Computed values

Q: What does r²SCAN give for the Fe3Pt (0001) surface (P63/mmc) (slab thickness = 10.6 Å)?
A: The calculated energy band gap is 0.00 eV.

Q: What does vdW-DF-C09 give for NaO (Immm)?
A: The calculated energy band gap is 1.81 eV.